r2SCAN+U gives Ruddlesden-Popper BaGd₂Mn₂O₇ [P4₂/mnm] an average partial charge on barium by Bader partitioning of 1.56 e, an average partial charge on gadolinium by Bader partitioning of 2.13 e, an average partial charge on manganese by Bader partitioning of 1.77 e and an average partial charge on oxygen by Bader partitioning of -1.34 e. DFT (r2SCAN) predicts that Tb(SO₄)(OH) [P2₁/c] (remark: 4f levels left out) has a calculated dE_g^dir/d ln V of -3.65 eV and an incompressibility K of 68.0 GPa. DFT (r2SCAN) predicts that RbHgZnF6 [C2/m] has a total magnetic moment per atom of 0.00 μB/atom. DFT (r2SCAN) gives TiCoPtGa [F4̄3m] a DOS at the Fermi level of 0.18 per eV per atom. r2SCAN+SOC predicts that C12H8CuN5S2 [P-1] has an energy separation of the spin-split valence bands of 0.00 meV, a coefficient α of the SOC-induced valence-band spin splitting of 0.00 eV Å, an energy separation of the spin-split conduction bands of 0.00 meV and a conduction band spin splitting parameter α_c of 0.00 eV Å. hybrid DFT (HSE06) gives C₁₈H₁₈Br₂N₂ [P2₁/c] a calculated E_g of 4.15 eV. r2SCAN+rVV10 gives Sr₅IrSnN₂ [P4/mmm] an average volume of strontium atoms by Bader partitioning of 22.0 Å3, an average volume of iridium atoms by Bader partitioning of 41.4 Å3, an average volume of tin atoms by Bader partitioning of 64.4 Å3 and an average volume of nitrogen atoms by Bader partitioning of 16.2 Å3. r2SCAN+rVV10 shifted to the HSE06 gap predicts that Ga2Se5 [C2/m] has a RI (long-wavelength limit) of 3.08, a clamped-ion dielectric permittivity ε(∞) of 9.50, a refractive index at a wavelength of 589 nm of 3.66, a birefringence Δn at long wavelengths of 0.898, a birefringence at 589 nm of 1.574 and an absorption threshold for vertical transitions at α = 1 μm⁻¹ of 2.39 eV. DFT (r2SCAN) predicts that Li₅ThP₃ [Cmcm] has a calculated E_g^dir (with SOC) of 0.57 eV. DFT (r2SCAN) predicts that SrPdIn₂Sn [I4mm] has a calculated E_g of 0.00 eV. DFT (r2SCAN) predicts that NiZr₆N₄ [Cmcm] has a calculated E_g of 0.00 eV. DFT (r2SCAN) predicts that La₃RuAl [P1̄] has an imaginary part of the dielectric constant due to interband transitions at 0.5 eV of 83, an imaginary part of the dielectric constant due to interband transitions at 0.75 eV of 54, an imaginary part of the dielectric constant due to interband transitions at 1 eV of 36, an imaginary part of the dielectric constant due to interband transitions at 1.25 eV of 32, an imaginary part of the dielectric constant due to interband transitions at 1.5 eV of 30 and an imaginary part of the dielectric constant due to interband transitions at 2 eV of 20.